First-principles data

compound; case; theory; total spin-up minus spin-down population of the B atoms [electrons]; total spin-up minus spin-down population of the N atoms [electrons]
h-BN; B_N–N_B pair, at the measured lattice, charge +1, spin 1/2, about Cs symmetry; PBEsol on HSE06 geometries; 0.07; 0.93